Crystal, Symmetry, Case, Theory, Remark, Result
tantalum(IV) chloride (TaCl4), "C2/m, No. 12", -, RPBE//rev-vdW-DF2, not checked against measurements, harmonic enthalpy of formation at 298 K (from solid Ta and Cl2 gas at 1 bar) -1.212 eV/atom
amorphous SiO2 bearing 4.1 OH groups per square nanometer, -, "C atom (in a molecule with no bond to the surface; bonded to 3 H and Ga; C-Ga 1.96 Å) of intact adsorbed GaMe3, coverage 0.69 per nm²", r2SCAN ΔSCF on r2SCAN+rVV10 geometries, "its lab check passed, but had no case like this; one small patch, and a learned potential made the glass; the surface is metastable, as it has a lower form", "core-level C 1s binding energy (from the vacuum level of the adsorbate-free surface, calibrated to one measured line) 288.77 eV"
gaseous S(OMe)2, -, name: dimethoxosulfur, binary-encounter-Bethe (BEB) theory on Hartree-Fock orbitals with an ωB97M-V threshold, not checked against measurements, peak total electron-impact ionization cross section 11.6 Å²; electron energy at the peak of the ionization cross section 82 eV
CH3CHCHC* dissociation to CH3CCHC* + H* on the NiSi(111) surface exposing both Ni and Si, -, -, RPBE//rev-vdW-DF2, -, activation barrier from the adsorbed reactant 0.84 eV
bare W(110) slab, -, "MoCl5 adsorbed on a full inhibitor layer of (dimethylamino)trimethylsilane (bound by SiMe3(NMe2) → SiC5H14N* + ½ H2; 2.0 per nm²), 1.48 nm² cell", transition-state theory on optB88-vdW//r2SCAN+rVV10, "not checked against measurements; the inhibitors move aside, over an unknown barrier; with estimated vibrations", Arrhenius activation energy of molecular desorption (400 °C) 5.30 eV; log10 of the rate constant of molecular desorption in s⁻¹ (250 °C) -32.4; log10 of the rate constant of molecular desorption in s⁻¹ (400 °C) -21.0; log10 of the rate constant of molecular desorption in s⁻¹ (550 °C) -13.8
gaseous OsS⁺, -, "sextet, cation of: osmium monosulfide", PBE0-D3(BJ)//ωB97X-D3(BJ), "the doublet is spin-contaminated, so the true gap may differ much; a ground state's spin is unsure", electronic energy of the doublet relative to the sextet 0.66 eV
glassy Si3N4, -, "reaction Si-N + HCl → Si-Cl + H-N of one molecule with one Si-N bond, at one 1.77 Å bond picked for a low transition state, with the attacked Si bonded to 4 N, and the leaving N to 3 Si at angles of 108° and 123° to the bond", r2SCAN on r2SCAN+rVV10 geometries, the same calculation in r2SCAN+rVV10 missed its lab check on reaction energies; a learned potential made the glass; the molecule splits at another bond first; the attacked bond doesn't fully break, "reaction energy (from the free gas and the empty glass, negative if favourable) 1.77 eV"
NiCp(NO) adsorbed on Al/Ni-terminated NiAl(110), -, -, detailed balance with unit sticking on optB88-vdW//rev-vdW-DF2, the same calculation in rev-vdW-DF2 missed its lab check on binding energies, log10 of the desorption rate constant in s⁻¹ (200 °C) -5.7; log10 of the desorption rate constant in s⁻¹ (300 °C) -1.7; log10 of the desorption rate constant in s⁻¹ (400 °C) 1.1
atomic aluminum adsorbed as a layer on Ir(111), -, 1.03 nm² cell, rev-vdW-DF2, -, work function (13.6 per nm²) 4.57 eV; mean Bader charge per adsorbate (13.6 per nm²) 1.01 e; work function (15.5 per nm²) 4.56 eV; mean Bader charge per adsorbate (15.5 per nm²) 0.92 e
(110)-oriented MgF2 surface, -, "reaction Mg(acac)* + F* + Hacac(g) → Mg(acac)2* + HF(g) at a top Mg atom (originally bonded to 5 F), 1.58 nm² cell", r2SCAN+rVV10, not checked against measurements; a state may be metastable, reaction energy of the ligand's uptake 0.22 eV
amorphous Al2O3 surface bearing 7.2 OH groups per nm², -, "reaction Mo(CO)6 → Mo(CO)5* + CO at a full inhibitor layer of ethanethiol (bound by EtSH + OH* → C2H5S* + H2O; 4.5 per nm²), 1.11 nm² cell", rev-vdW-DF2//r2SCAN+rVV10, "not checked against measurements; from a constrained structure, not a true saddle; one patch of a glass that a learned potential made; the slab has a lower form", transition-state energy (relative to the separated reactants) 2.49 eV; activation barrier (from the adsorbed state) 2.87 eV
Mo-terminated A15 Mo3Al(001) / 8.2 Cl atoms per nm² / AlMo2-terminated A15 Mo3Al(001) junction, -, "listed from the bottom up, close-packed rows parallel", DFT-r2SCAN, this method missed its lab check; an idealized interface; it has moments that may be an artifact; a lower structure may exist, work of separation (at the weakest cut) 1.58 J/m²
B20 ruthenium monosilicide, -, interstitial Cl (Cl_i), DFT-HSE06, "an unsure finite-size correction; a lower state may be missing; spin-orbit coupling matters here, and is left out; a less sure level; this method missed its lab check", transition level above valence band (+1/0) 0.37 eV; transition level below conduction band (+1/0) 0.38 eV
antiparallel bilayer of GaSe-type AlS on H-MoTe2 in AbA AccA stacking, -, "sites lettered from the bottom, anions in capitals, strained to a common lattice", rev-vdW-DF2, not checked against measurements; sensitive to the choice of valence shells, energy relative to AbA BaaB stacking 67.86 meV per unit cell; interlayer spacing between the facing atomic planes 3.927 Å
Pca2_1 HfO2 (111) slab in vacuum (5 cation layers), -, "polar axis c, with 6 H2O taken up on each face per 45 Å² cell", one-shot HSE06 on r2SCAN+rVV10 orbitals and geometries, not checked against measurements; some molecules are loosely bound and turn easily; sensitive to the arrangement of H, "change in ionisation energy from the bare film (from the bulk band edge, mean of both faces) -0.96 eV"
L12 Al3Sc(111) / 3 atomic planes of Ta-terminated rock-salt TaN(111) / L12 Al3Sc(111) junction, -, "listed from the bottom up, matched at 4:13:4 surface cells, strained by up to 2.1%, each crystal's close-packed rows turned from the last one's by 14° then 14°, the two leads aligned", LAK + Landauer transport, the same calculation in r2SCAN missed its lab check on sharp joins of pure metals; an idealized interface, specific resistance 2.45 fΩ m²; mean electron reflection probability 56.9 %; Landauer conductance per area 0.2326 ×10¹⁵ S/m²